{"compound": "Sc₄SeS₅", "space_group": "No. 12", "system": "substitutional Zr impurity at the Sc site (Zr_Sc), site 4i at 0.18 0 0.12, in the growth that favours it most", "method": "r²SCAN with HSE06 band edges", "remark": "Its formation energy is below zero at every Fermi level, so either the crystal takes up this defect in bulk, or a competing phase that would limit it isn't listed", "formation energy with the Fermi level at midgap [eV]": -1.22}
{"compound": "Ca₄TiN₄ (calcium titanium nitride)", "space_group": "No. 2", "system": "substitutional Al impurity at the Ti site (Al_Ti), in the growth that favours it most", "method": "r²SCAN with HSE06 band edges", "formation energy with the Fermi level at midgap [eV]": 0.57}
{"compound": "MgCN2", "space_group": "P63/mmc", "system": "interstitial Cu, in the growth that favours it most", "method": "r²SCAN with HSE06 band edges", "remark": "further charges may be stable", "formation energy with the Fermi level at midgap [eV]": 3.92}
{"compound": "delafossite LaCuO2", "space_group": "R-3m", "system": "Mg on Cu's site, in the growth that favours it most", "method": "r²SCAN with HSE06 band edges", "formation energy with the Fermi level at midgap [eV]": 2.76}
{"compound": "stannite Cu₂CdSiTe₄", "space_group": "No. 121", "system": "substitutional Li impurity at the Cd site (Li_Cd), in the growth that favours it most", "method": "r²SCAN+rVV10 with HSE06 band edges", "formation energy with the Fermi level at midgap [eV]": -0.07}
{"compound": "FeSi₄P₄", "space_group": "No. 1", "system": "substitutional Se impurity at the P site (Se_P), site 1a at 0.16 0.01 0.31, in the growth that favours it most", "method": "r²SCAN with HSE06 band edges", "formation energy with the Fermi level at midgap [eV]": 0.78}
{"compound": "magnesium oxide", "space_group": "No. 225", "system": "Li in an interstitial position (Liᵢ), in the growth that favours it most", "method": "r²SCAN with HSE06 band edges", "formation energy with the Fermi level at midgap [eV]": 2.05}
{"compound": "SrSiN2", "space_group": "P21/c", "system": "Sm on Sr's site, in the growth that favours it most", "method": "r²SCAN with HSE06 band edges", "formation energy with the Fermi level at midgap [eV]": 0.44}